Calculations on hafnium dioxide (HfO2) (space group No. 14) (monoclinic baddeleyite, a < b < c, β = 100°, under uniaxial compressive stress along [100]) with r²SCAN (remark: not checked against measurements) yield an ideal compressive strength (first maximum of the true stress) of 17.6 GPa, an engineering compression strain ε_peak corresponding to the peak stress of 12 % and a ratio of theoretical strength to Young's modulus (σth/E) of 0.073.
With r²SCAN, we obtain for gallium(III) arsenide (GaAs) (space group No. 216) (compression ∥ [100], all other σij = 0) (remark: not checked against measurements) an ideal compressive strength (first maximum of the true stress) of 9.64 GPa, an engineering compression strain ε_peak corresponding to the peak stress of 20 % and a ratio of theoretical strength to Young's modulus (σth/E) of 0.112.